- triclinic Ga2Fe2Te5 (P-1): r²SCAN+rVV10 calculated band-gap energy 0.00 eV
- Ga2WN4 (Pmn21): DFT-r2SCAN heat of formation -0.38 eV per atom
- ZnGeSiO5 (Pnma): DFT-r2SCAN heat of formation -2.17 eV per atom
- Fe5O8 (Pmna), double counting: following, bands: pbesol, kelvin: 600: PBEsol+DMFT at 600 K, paramagnetic PM-phase electronic gap within DMFT 1.0 eV, largest long-time local moment (z component, paramagnetic DMFT) 4.68 μ_B, max. local √⟨m_z²⟩ (DMFT) 4.71 μ_B